Simulation summary

DFT-r2SCAN gives the Cu2CdGeO4 (11-1) surface (C2/c) a surface energy of 0.7 J/m².
DFT-r2SCAN predicts that SrPtHg3Te (Cmcm) has a density of 10.21 g/cm³, an energy above competing phases of 128 meV/atom, a cohesive energy of 2.51 eV/atom and a states at Fermi level of 0.22 per eV per atom.